{"formula": "InSb(110)", "case": "13.9 Å slab", "xc": "GGA-PBEsol", "surface formation energy [J m⁻²]": 0.4}